Computed values

Calculations on monoclinic Rb₂NbBr₂I₄ (space group C2/m) with PET-MAD-S 1.6 (machine-learned potential) (remark: without LO-TO splitting) yield a maximum zone-center phonon frequency (no LO-TO splitting) of 239 cm-1.
With hybrid DFT (HSE06), we obtain for a (100) slab of orthorhombic Ca₂ZrO₄ (space group Pbam) (film 5.7 angstroms in thickness) an ionization potential of 5.9 eV.
Calculations on the (010) surface of PdNi3 (space group C2/m) (7.7 Å film) with PET-OMat-S (machine-learned potential) yield a surface formation energy of 2.0 J/m^2.
With DFT (r2SCAN), we obtain for Cs2CuBrCl6 (space group I4/mmm) an electron effective mass of 0.41 m_0.
With hybrid DFT (HSE06), we obtain for a (0001) slab of hexagonal Mg₂PtAl (space group P6₃/mmc) (film 12.9 angstroms in thickness) a calculated bandgap of 0.0 eV.
Calculations on orthorhombic IrBi₃O₇ (space group Cmcm) with DFT (LDA) yield a N(E) within ~0.4 eV of EF of 0.348 states/eV per atom.
Calculations on a (101) slab of tetragonal SrRh₂Sn₂ (space group I4/mmm) (film 12.3 angstroms in thickness) with DFT (PBEsol) yield a workfunction of 4.1 eV.
Calculations on Ag_Ti in Cu3Au-type TiIr₃ (1 in every 8 substituted) with DFT (r2SCAN) yield a unit cell dimension a of 3.858 Å, an average distance from the dopant site to its 12 nearest neighbors of 2.758 Å and a relative change in volume per atom of 0.515 %.
With DFT (r2SCAN), we obtain for a (100) slab of orthorhombic CdZn₂Te₃ (space group Cmc2₁) (film 6.6 angstroms in thickness) an ionization potential of 5.8 eV.
Calculations on neutral Al_Sb in trigonal InAlAsSb (space group P3m1) (36-atom supercell) with revTPSS (remark: doubtful) yield a total magnetic moment per cell of 0.250 Bohr magnetons and a maximum atom-resolved spin moment of 0.019 Bohr magnetons.
Calculations on neutral Zn_Ir (next to 12 Ir) in cubic Ir₇Zn (space group Fm-3m) (32-atom supercell) with DFT (PBEsol) yield a N(E) within ~0.4 eV of EF of 0.787 states/eV per atom.
With DFT (PBEsol), we obtain for orthorhombic Sr₂Cu₂ScAlN₂ (space group Imma) a formation energy from the elements of -0.5 eV/atom.
Calculations on Au4Sn2Sb (space group P21/m) with hybrid DFT (HSE06) yield a N(E) within ~0.4 eV of EF of 0.362 states/eV per atom.
Calculations on orthorhombic Ta₂NbMo₉ (space group Immm) with PET-OMAD-S (machine-learned potential) yield a cell volume per atom of 16 Å³ per atom.
Calculations on tetragonal PdSi (space group P4/nmm) with hybrid DFT (HSE06) yield a compression modulus of 170 GPa.
Calculations on the (11-20) surface of RuRhCoAl (space group P3m1) (8.2 Å film) with DFT (LDA) yield a magnetic moment of 0.5 μB/atom.
Calculations on a (11-20) slab of trigonal Y₂CuAl₃ (space group P3m1) (film 4.4 angstroms in thickness) with DFT (PBEsol) yield a N(E) within ~0.2 eV of EF of 0.892 states/eV per atom.
With DFT (PBEsol), we obtain for the (100) surface of LaFeSi2 (space group Cmcm) (10.3 Å film) a surface formation energy of 1.7 J/m^2.
With mBEEF, we obtain for a (100) slab of tetragonal La₂Ni₂Ga (space group P4/mbm) (film 10.8 angstroms in thickness) a N(E) within ~0.2 eV of EF of 0.845 states/eV per atom.
With hybrid DFT (HSE06), we obtain for a film, in (100) orientation, of Ba₂CdB₂O₆ (around 8 Å in thickness) a conduction band minimum below the vacuum level of 1.0 eV.
Calculations on a (110) slab of L21 YAg₂In (film 9.7 angstroms in thickness) with PET-OMat-S (machine-learned potential) yield a surface formation energy of 0.9 J/m^2.
Calculations on Mg2YNi (space group Cmcm) with DFT (PBEsol) yield a N(E) within ~0.2 eV of EF of 0.622 states/eV per atom, a GH of 28.84 GPa, a Hill-averaged Young's modulus of 74.83 GPa, a ν (Hill average) of 0.297, a polycrystalline longitudinal sound velocity of 4.974 km/s and an aggregate shear-wave velocity VS of 2.671 km/s.
With DFT (r2SCAN), we obtain for S_N (site 2 of 4) in triclinic In₃N₂P (space group P1) (1 in every 16 substituted) (remark: doubtful) a substitution energy E_sub of -1.2 eV.
Calculations on Au_Ti in D022 TiAl₃ (1 in every 9 substituted) with DFT (LDA) (remark: doubtful: it includes the strain energy of another functional's geometry) yield a substitution energy E_sub of 1.4 eV.